Calculated properties

AlInGa6P2As6 [Cm, #8], applied [100]–[010] shear of +1.5%; DFT (LDA); mean distance to the nearest neighbour 2.400 Å; shortest distance from Al to its first shell of neighbours 2.389 Å; longest distance from Al to its first shell of neighbours 2.451 Å
rhombohedral BiFeO3 [R3c, #161], +3% biaxial strain in (0001), no Poisson relaxation; PBE+U; net moment 0.0 μB per atom [measured: BiFeO3 (perovskite): saturation moment per atom = 0.01 μB (in a saturating field, 5 K, weak ferromagnetism of canted antiferromagnet, epitaxial film, SQUID magnetometry)]
SiGe [Pm]; optB86b-vdW (remark: doubtful: the gap is so narrow that the bands may be inverted); hole mass (harmonic mean over directions) 0.138 m_e
Bi2Se [P-3m1, #164], uniaxially strained by +3.6% along [11-20], zero transverse strain; PBE+D3 (remark: doubtful); density of states within about 0.4 eV of the Fermi level 0.520 states/eV per atom; energy relative to the unstrained cell 7.438 meV/atom